Calculated properties

a bilayer of α-In2Se3-type In2S3 (fourfold side up) on α-In2Se3-type In2S3 (fourfold side down) midway between AbBcA BaCcB and AbBcA CbAaC stacking, at +4% biaxial strain, sites lettered from the bottom, anions in capitals
functional: rev-vdW-DF2
remark: not checked against measurements
energy relative to AbBcA BaCcB stacking: 30.73 meV per unit cell
interlayer spacing between the facing atomic planes: 2.951 Å